First-principles data

r2SCAN on PBEsol geometries run on Co (cobalt metal) (space group P6_3/mmc), randomly distributed P_Co substitutional defects, 12.0 per 100 lattice sites, begun with parallel moments (remark: this functional tends to overestimate metals' moments) finished: mean absolute value of the on-site magnetic moments m_i = 1.44 μ_B, max. abs. site magnetic moment = 1.90 μ_B